Calculated properties

According to DFT-PBEsol, Au2Cr (Pnma, orthorhombic) has a longest distance from Au to its first shell of neighbours of 2.886 Å. At the DFT-PBEsol level, Co2Ru4NbW (Pmm2, orthorhombic) shows a density of states within about 0.2 eV of the Fermi level of 0.930 states/eV per atom.